{"formula": "ZB GaAs", "case": "Si_Ga-v_Ga, charge 0, spin 1, about C1 symmetry, nucleus: Ga with 4 As at 2.45 to 2.47 Å, 2.45 Å from the atom with the most spin", "xc": "DD-PBE0 on HSE06 geometries", "remark": "the ground state is unsure; the isotropic part lacks core polarization", "isotropic hyperfine parameter a(⁶⁹Ga) [MHz]": -22.2, "Ga-69 dipolar hyperfine constant A_dip (A∥ = A_iso + 2A_dip) [MHz]": 2.35}
{"formula": "C_Si defect near the SiO2/4H-SiC interface, polar-face model 3", "case": "6.4 Å into the 4H-SiC from interface 2, the C face, (000-1), of 4H-SiC against SiO2, at a site bonded to 4 C", "xc": "TASK", "remark": "one site in one model; shallow levels aren't counted", "charge state of lowest formation energy for E_F from E_v to E_c of 4H-SiC [e]": 0.00}
{"formula": "AlH2Cp adsorbed on Al/Ru-terminated RuAl(110)", "xc": "detailed balance with unit sticking on optB88-vdW//rev-vdW-DF2", "remark": "the same calculation in rev-vdW-DF2 missed its lab check on binding energies; an adsorbate's ring lies on the surface, and has nearly left its metal", "log10(k_d/s⁻¹) for desorption at 200 °C": -23.9, "log10(k_d/s⁻¹) for desorption at 300 °C": -16.5, "log10(k_d/s⁻¹) for desorption at 400 °C": -11.3}
{"formula": "bare cubic TaN(100), distorted", "case": "surface Ta atom (bonded to 5 N, and to Cl of the adsorbate; 0.5 Å below the adsorbate-free surface's top heavy atom; one of 4 alike) beside reacted GeCl4 (split into Cl2Ge (on Ta) and 2 × Cl (on Ta)), coverage 0.65 per nm²", "xc": "r2SCAN+rVV10", "remark": "the thin slab distorts; the surface is metastable, as it has a lower form; other products may be lower", "shortest Ta–N bond length [Å]": 2.16, "longest Ta–N bond length [Å]": 2.31, "substrate–adsorbate bond distance d(Ta–Cl) [Å]": 2.40}
{"formula": "perovskite-type BaTiO3 in which yttrium replaces 1 of the barium atoms and aluminum replaces 1 of the titanium atoms in 8 formula units", "case": "one quasi-random cell, stress-free, space group Cm", "xc": "DFT (PBEsol)", "remark": "not checked against measurements", "lowest Γ-point optical phonon frequency (40-atom cell, no LO-TO splitting) [1/cm]": 64, "highest zone-centre optical phonon frequency in the 40-atom cell without LO-TO splitting [1/cm]": 784}
{"formula": "a shorted capacitor of wurtzite Al0.86Sc0.14N (0001) between V-ended VN(111) electrodes", "case": "8 cation planes thick, ordered alloy with zigzag chains of the rarer cation, rock-salt VN strained to fit the film, abrupt single-domain model", "xc": "spin-polarized r2SCAN+rVV10 on geometries relaxed without spin", "remark": "the same calculation in r2SCAN+rVV10 missed its lab check; includes any change in the interface's bonding", "change in the interfacial barrier E_C − E_F on ferroelectric switching (P away from minus toward the electrode) [eV]": -1.02}
{"formula": "Ru(0001) (clean)", "case": "band of the C-C stretch of CH bonded to two C and Co (mixed with the bend of CH bonded to two C and Co; the higher in wavenumber of 2 such; 2 modes per cell) at the reacting site after the step CoCp(CO)2 → Co(C5H5)(CO)* + CO*, 1.0 nm² cell", "xc": "r2SCAN+rVV10", "remark": "such values missed their lab check in r2SCAN+rVV10; the product may have lower forms", "intensity-weighted ⟨ν̃_harm⟩ [1/cm]": 1370, "harmonic frequency of the deuterated isotopologue (D replacing H) [1/cm]": 1338}
{"formula": "initially bare amorphous HfO2, then modified (O replaced by 2 Cl: 7.5 per nm²)", "case": "recoil ejection of HfCl3 from the surface, kick along the outward normal to the group HfCl3 as a whole, which has 3 Hf-Cl bonds to the surface and whose Hf lies 1.39 Å below the highest atom, 1.19 nm² cell at 0 K, one trajectory after a recoil of 4.456 eV", "xc": "r2SCAN molecular dynamics", "remark": "a learned potential made the glass", "potential energy change at 266.04 fs [eV]": 1.58, "potential energy change at 317.03 fs [eV]": 1.80, "potential energy change at 377.03 fs [eV]": 1.80, "potential energy change at 437.03 fs [eV]": 1.98, "potential energy change at 497.03 fs [eV]": 2.21, "potential energy change at 560.03 fs [eV]": 2.30}
{"formula": "Cu(111) (clean surface)", "case": "Si atom (bonded to 3 O and C) of intact adsorbed (3-aminopropyl)triethoxysilane, coverage 0.67 per nm²", "xc": "r2SCAN on r2SCAN+rVV10 geometries", "remark": "the hole is probably overscreened in this small cell", "net Bader charge of the core-ionized silicon atom, core-hole charge included [e]": 2.94, "number of electrons gained by the adsorbate on core-hole formation from Bader analysis, which overestimates the charge transfer": 0.28}
{"formula": "free-standing (111) slab of monoclinic (P21/c) ZrO2 with 6 cation layers", "case": "bare, doped with 1 Sr for Zr and 1 O vacancy per 49 Å² cell, dopants in the second cation layer", "xc": "PBEsol on r2SCAN+rVV10 geometries", "remark": "the same calculation in r2SCAN+rVV10 missed its lab check; includes a lasting rearrangement of the host", "E_seg relative to the middle of the film (negative means favorable) [eV per Sr]": -1.093}
{"formula": "adlayer of CuCp on Al/Cu-terminated θ-CuAl2(101)", "case": "1.41 nm² cell", "xc": "rev-vdW-DF2", "remark": "at best metastable in rev-vdW-DF2", "WF at 2.8 per nm² [eV]": 4.04, "average Bader charge per adsorbate at a coverage of 2.8 nm⁻² [e]": -1.40}
{"formula": "reaction AlH3(N(CH3)3)* → AlH2(N(CH3)3)* + H* on Mo(110) precovered with 2.3 acac per nm²", "case": "1.75 nm² cell, acac: acetylacetonate", "xc": "RPBE//rev-vdW-DF2", "remark": "it may split as it lands; the layer has a lower arrangement that the search missed", "activation energy (E_a) relative to the adsorbed reactant state [eV]": 0.08}